formula, system, theory, remark, result
low-density a-InGaZnO4 model with ρ = 5.24 g·cm⁻³, "Zn atom (bonded to 4 O; 3.60 Å from the defect) at an O vacancy holding one H (charge -1; as H on metal; the missing O was bonded to 2 Ga and 1 Zn; nearest metals Ga at 1.8 Å, Zn at 2.0 Å, Ga at 2.8 Å, Zn at 3.1 Å and Zn at 3.6 Å)", LAK on r2SCAN geometries, "such values missed their lab check; a learned potential made the glass; it may ionize in a larger cell; metals trap two of the electrons, and in HSE06 such forms are almost never as stable as charge +1", ⁶⁷Zn NQCC (C_Q) 20.2 MHz
monoclinic Ga2O3, "vacancy on the gallium sublattice next to an aluminum-on-gallium substitution, charge -1, spin 1, on the Ga site with 4 O at a mean 1.84 Å and the Ga site with 4 O at a mean 1.84 Å, about C2h symmetry, nucleus: Ga with 6 O at 1.92 to 2.09 Å, 1.97 Å from the atom with the most spin, mean of 4 alike", PBEsol on HSE06 geometries, -, ⁶⁹Ga nuclear quadrupole coupling eQV_zz/h 10.9 MHz; Voronoi atomic spin population ρ -0.005 electrons
gas-phase dissociation AlBr3(OMe2)⁺ → AlBr2(OMe2)⁺ + Br, -, ωB97M-V//ωB97X-D3(BJ), not checked against measurements, energy of dissociation at 0 K 0.96 eV
rutile TiO2, "(110) film at -3% biaxial strain, space group Imma, the ideal rutile cell's axes a ≤ b, single domain at 0 K and fixed strain", r2SCAN+rVV10 with PBEsol's Born charges and ε∞, this method missed its lab check; functionals give different space groups; undoped rutile TiO2 comes out much too soft, average static dielectric constant 73.6; static εr perpendicular to the film surface 76.0; static dielectric tensor component εaa 59.8; static permittivity εb 59.8; static k value in the c direction 101
"transition state 2 of the aqueous-phase Sc(OH)2(H2O)-NHSc(OH)2(H2O) + H3PO4 reaction (Sc–N scission, cluster model of ScN)", "3 further explicit waters, etchant at 1 mol/L, a path on which the metal first binds the new group; at this point: Sc-O forms", ωB97M-V/SMD//B3LYP-D4, -, Wiberg bond order (WBO) of the scandium–nitrogen bond to the leaving group 0.47; q_IAO(central Sc) 1.42 e; net atomic charge of the leaving N from IAO population analysis -1.00 e; Wiberg bond index of the forming Sc–O bond 0.07
monoclinic (P21/c) HfO2 with Al on 12.5% of cation sites and F on 6.25% of anion sites, "zero pressure, one Hf28Al4O60F4 SQS", HSE06 on r2SCAN+rVV10 geometries, not checked against measurements, calculated band-gap energy (counting any defect levels) 5.89 eV
B adatom overlayer on Ru(10-15), 1.35 nm² surface supercell, optB88-vdW//rev-vdW-DF2, -, "adlayer formation energy per adsorbate at 0.7/nm², with gaseous BH3 and H2 as reference states -1.67 eV; adlayer formation energy per adsorbate at 3.0/nm², with gaseous BH3 and H2 as reference states -1.47 eV"
adlayer of RhCp on Rh(211), 1.78 nm² surface supercell, rev-vdW-DF2, lies above a mixture of thinner and denser layers in rev-vdW-DF2, Φ(θ = 3.9 nm⁻²) 3.95 eV; average QTAIM (Bader) charge per adsorbate at 3.9 nm⁻² -0.06 e
gaseous Hf(NEt2)4, name: tetrakis(diethylamido)hafnium, B2GP-PLYP-D3(BJ)//ωB97X-D3(BJ), not checked against measurements, VIE 7.15 eV; adiabatic ionization energy (AIE) 6.71 eV
α-cristobalite SiO2(101) with 4.9 single silanols per nm², "reaction O-Zr(NMe2)3* + H2O + H2O → O-Zr(NMe2)2(OH)* + HNMe2 + H2O (co-reactant's ligand exchange; following O-H* + Zr(NMe2)4 → O-Zr(NMe2)3* + HNMe2; the grafted Zr is bonded to one O and one OH of the surface), 1.63 nm² cell", r2SCAN+rVV10, -, Bader charge on the reacting Zr atom in the transition state 2.57 e; Bader charge on the reacting N atom in the transition state -1.23 e
"Si0.5Ge0.5(100)-(2×1), with one H on each dimer atom, after replacing 3.3 H per nm² by F", "reaction H(surface) + 1/2 F2(g) → F(surface) + 1/2 H2(g), 1.23 nm² cell", RPBE//r2SCAN+rVV10, r2SCAN+rVV10 missed its lab check on metals; one random arrangement of the alloy, mean energy change of the reaction on going from zero to this coverage -3.56 eV
reactant complex of the gas-phase protolysis Co(acac)2 + N2H4 → Co(NH2NH)(acac) + Hacac, "quartet; Hacac: acetylacetone (enol), acac: acetylacetonate", ωB97X-D3(BJ), -, entropy relative to the separated reactants at 298 K and 1 bar -139.7 J/(mol K); sum of Hirshfeld atomic charges Σq over the fragment from reactant 1 -0.20 e; net spin population (α − β) on the first reactant moiety 2.94
SiCl4 + SiH3N(CH3)2 → SiCl3N(CH3)2 + SiH3Cl (gas-phase ligand exchange), -, PW6B95-D3(BJ)//ωB97X-D3(BJ), "not checked against measurements; part of the path wasn't followed, so the barrier may be higher", enthalpy of the singlet transition state relative to the separated reactants at 298 K 62.2 kJ mol⁻¹
vacuum-separated Hf0.5Zr0.5O2 (111) slab containing 5 cation layers and constructed from the monoclinic structure (space group P21/c), "alternating Hf and Zr planes, 1 NH3 adsorbed per 49 Å² cell on each surface", one-shot HSE06 on r2SCAN+rVV10 orbitals and geometries, not checked against measurements; sensitive to the arrangement of H, "Δ(E_vac − E_VBM) relative to the bare film (bulk VBM, mean of the two faces) -1.19 eV"
SF6 on Si(111) whose top Si atoms each carry one CH3, "undissociated, 0.87 molecules/nm²", r2SCAN+rVV10, -, "surface preparation energy (distortion to the adsorption geometry) 0.00 eV; adsorbate preparation energy 0.00 eV; interaction term of the adsorption energy, with adsorbate and surface in their deformed geometries -0.19 eV; ΔEc,nl on adsorption (nonlocal dispersion term) -0.14 eV"
isolated neutral Mo–Pd atom pair, putative electronic ground state, scalar-relativistic r2SCAN, -, energy difference ΔE between the second-lowest and lowest electronic configurations found at a separation of 2.2 Å 0.21 eV
"hydroxylated monoclinic HfO2(001), with 7.6 bridging OH per nm²", "gain peak (mostly the symmetric C-H stretch of CH3 bonded to Si) in the infrared difference spectrum (after less before, reacting groups only, field normal to the surface, 20 cm-1 line width) of the step O-H* + SiMe3(NMe2) → O-SiMe3* + HNMe2, 1.1 nm² cell", r2SCAN+rVV10, such values missed their lab check in r2SCAN+rVV10; the product may have lower forms, harmonic vibrational wavenumber ν̃ 3009 1/cm
N on O's site with added H near the interface of amorphous Al2O3 on amorphous InGaZnO4, 2.7 Å into the amorphous InGaZnO4 from interface 2, HSE06, one site in one model; a metastable level; the glass itself may hold the carrier; includes a wider rearrangement of the stack; an unsure charge correction; its depth differs with its charge; this method missed its lab check, "Et − Ev (+3/+2), a-InGaZnO4 2.18 eV"
polar orthorhombic (Pca21) Hf0.5Zr0.5O2 with Lu on 12.5% of the cation sites and compensating vacancies on 3.12% of the O sites, "stress-free, one quasi-random Hf14Zr14Lu4O62 cell, single domain, axis 1 the long one and 3 along the polarization as counted from fluorite", LDA, not checked against measurements, elastic constant C44 68 GPa; elastic constant C55 68 GPa; elastic constant C66 97 GPa
an isolated pair of neutral La and W atoms, "lowest electronic state found, relative to the separate atoms", scalar-relativistic LDA, "not checked against measurements; lacks spin-orbit coupling, which matters here", V(r = 1.1 Å) 186.6 eV; V(r = 1.2 Å) 116.7 eV; V(r = 1.3 Å) 72.15 eV; V(r = 1.4 Å) 43.40 eV; V(r = 1.5 Å) 24.72 eV; V(r = 1.6 Å) 12.77 eV
"single Cu adatom at a B-type step on Cu(111) with 50% Sb in the edge row, at every other site", -, r2SCAN+rVV10, "the adatom is metastable, as it's lower once it enters or rearranges the surface; the added element's arrangement is assumed", nearest-neighbour distance to Cu at the foot of the step 2.39 Å; Bader atomic charge at the step foot 0.05 e; absolute value of the Hirshfeld magnetic moment at the step's foot 0.00 Bohr magnetons
hydrogenated amorphous silicon carbonitride (SiCN:H) with 39% H (modelled as Si36N22C28H54), "reaction Si-H + H2 → Si-H + H2 of one molecule with one Si-H bond, at one 1.5 Å bond picked as typical, with the attacked Si bonded to 1 H, 1 N and 2 C, and the leaving H to 1 Si", transition-state theory on r2SCAN+rVV10, not checked against measurements; the glass is a bond-switching model; other bonds change too; no tunnelling or back reaction, "pre-exponential factor including the ZPE term at 25 °C (log10 of the value in s⁻¹) 9.4; log10 of the first-order rate constant in s⁻¹ at 400 °C for a molecule adjacent to the bond -10.5; decadic logarithm of the rate in s⁻¹, normalised per bond, with the dissolved molecules in equilibrium with 1 bar of gas at 400 °C -12.4; pre-exponential factor including the ZPE term at 400 °C (log10 of the value in s⁻¹) 9.1; log10 of the first-order rate constant in s⁻¹ at 900 °C for a molecule adjacent to the bond -2.4; decadic logarithm of the rate in s⁻¹, normalised per bond, with the dissolved molecules in equilibrium with 1 bar of gas at 900 °C -4.2"
Sn(NMe2)4 adsorbed on bare NiAl(110), "undissociated, 1.08 molecules/nm²", rev-vdW-DF2, "partly dissociated, with a bond stretched by over 18%", d_min(Sn_ads-Ni_surf) 2.51 Å
clean Mo(100) surface after uptake of 2.5 S atoms/nm², surface unit cell of 0.79 nm², r2SCAN+rVV10, r2SCAN+rVV10's magnetism here may be an artefact; this method missed its lab check on level shifts, electronic work function 4.06 eV; ΔWF vs. unmodified surface -0.09 eV